crystal; case; method; remark; result
free-standing h-BN monolayer with one B vacancy and one Pt adatom, at 4% biaxial tensile strain; -; HSE06+rVV10 on r2SCAN+rVV10 geometries; the same calculation in r2SCAN+rVV10 missed its lab check; "binding energy (at its deepest site, against the free atom, positive if bound) 7.30 eV; energy relative to the free atom (at the transition state for passing through) -6.56 eV; energy relative to an adatom on the pristine sheet (at its deepest site) -5.46 eV; energy relative to an adatom on the pristine sheet (at the transition state for passing through) -4.72 eV"
a-SiO₂ with a surface OH coverage of 4.1 per nm²; "reaction [C4H9O3P]H* + Hf(NEtMe)4 → [C4H9O3P]Hf(NEtMe)3* + HNEtMe (Hf(NEtMe)4 = tetrakis(ethylmethylamido)hafnium) at a full inhibitor layer of butylphosphonic acid (bound by BuPO3H2 + OH* → PC4H10O3* + H2O; 3.4 per nm²), less one molecule per cell,, 10 Pa gas pressure, 1.45 nm² cell"; transition-state theory on ωB97M-V//r2SCAN+rVV10; "not checked against measurements; a chelated product may be lower; an upper limit; one patch of a glass that a learned potential made; the slab has a lower form; with estimated vibrations"; "log10 of the net rate per site in s⁻¹, ignoring competing reactions (150 °C) 4.1; log10 of the net rate per site in s⁻¹, ignoring competing reactions (250 °C) 4.1; log10 of the net rate per site in s⁻¹, ignoring competing reactions (350 °C) 4.0"
Cl⁻ + Ti(GeH₃)Cl₂⁺ (rearranged) ion-pair channel of gas-phase Ti(GeH₃)Cl₃ under electron impact; -; ωB97M-V//ωB97X-D3(BJ); "not checked against measurements; a ground state's spin is unsure"; thermochemical threshold energy at 0 K 8.42 eV
gas-phase reaction Li(NEtMe) → LiH + MeN=CHMe; -; CCSD(T)//PBE0-D3(BJ); not checked against measurements; reaction enthalpy at 298 K 135.8 kJ/mol